r²SCAN run on NdCaTe2 in P4/nmm, no. 129 (remark: 4f moments left out) finished: net magnetic moment μ = 0.0 Bohr magnetons per atom